First-principles data

Within r2SCAN+rVV10, the reaction (O)2GaMe* + H2O → (O)2Ga(OH)* + CH4 (co-reactant's ligand exchange; following O-H* + GaMe3 → O-GaMe2* + CH4 and then O-H* + O-GaMe2* → (O)2GaMe* + CH4; the grafted Ga is bonded to two O of the surface) on SiO₂ (amorphous, OH coverage 4.1 nm⁻²) (lateral cell size 1.45 nm²) (remark: one patch of a glass that a learned potential made) is found to have a position of the slab's highest filled level on the vacuum scale prior to the reaction step of -7.70 eV, a vacuum-aligned lowest empty level of the slab before the surface reaction of -1.76 eV and an outward dipole moment of the cell at the transition state relative to the unreacted surface of 0.22 e Å.